Crystal	System	Method	Remark	Result
Si(100)-(2×1) with NH2-Si-Si-H dimers, all oriented the same way along the row	reaction N-H* + SiH2Cl2 → N-SiH2Cl* + HCl (first ligand exchange), cell cross-section 1.18 nm² parallel to the surface	rev-vdW-DF2//r2SCAN+rVV10	not checked against measurements	adsorption energy before reaction (negative if bound) -0.29 eV; energy of the separated products relative to the separated reactants 0.10 eV; reaction energy at the most stable site found, from separated reactants to separated products 0.02 eV; reaction energy ΔE, separated reactants → adsorbed products (before desorption) -0.19 eV; energy of desorption of the gaseous product 0.29 eV
OH-terminated amorphous SiO2 (4.1 OH/nm²)	reaction O-SiMe2(NMe2)* + H2O → O-SiMe2(OH)* + HNMe2 (co-reactant's ligand exchange; following O-H* + SiMe2(NMe2)2 → O-SiMe2(NMe2)* + HNMe2; the grafted Si is bonded to one O of the surface), cell cross-section 1.45 nm² parallel to the surface	HSE06-D3(BJ)//r2SCAN+rVV10	not checked against measurements; one patch of a glass that a learned potential made	adsorption energy before reaction (negative if bound) -0.57 eV; energy of the separated products relative to the separated reactants -0.42 eV; reaction energy ΔE, separated reactants → adsorbed products (before desorption) -0.73 eV; energy of desorption of the gaseous product 0.31 eV
otherwise H-terminated Si0.5Ge0.5(001)-(2×1), coherently strained to Si (−2.0% strain)	reaction Ge2H6(g) → GeH3* + GeH3* (dissociative adsorption; GeH3 goes to the Si atom and GeH3 to the Ge atom) at the two atoms of one dimer (bare Si and bare Ge), cell cross-section 2.36 nm² parallel to the surface	rev-vdW-DF2//r2SCAN+rVV10	not checked against measurements; one random arrangement of the alloy	adsorption energy before reaction (negative if bound) -0.58 eV; product energy referenced to the separated reactants, at the energetically preferred site found -2.03 eV